Calculated properties

Within rev-vdW-DF2, I(ads) on Rh(111) predosed with I to 5.0 atoms per nm² (surface cell area 1.01 nm²) is found to have a q_Bader(ads) of -0.02 e, a ΔWF on adsorption of 0.18 eV and a highest-frequency harmonic mode of the adsorbate of 126 cm-1.
Within LDA, a bilayer of H-MoSTe (S-Mo-Te from the bottom) in AbA CaC stacking (stacking listed bottom to top, anions in uppercase) (remark: not checked against measurements; rough, as the gap is nearly or fully closed) is found to have an E_v vs. top-surface vacuum level of -3.551 eV and an E_C − E_vac,top of -3.545 eV.